First-principles data

barium titanate (010) [Amm2] on top of gadolinium titanate (110) [Fd$\bar{3}$m] | r²SCAN+rVV10 | work of separation: 1.32 J/m² | shortest distance across: 1.79 Å | interface dipole: 0.19 eV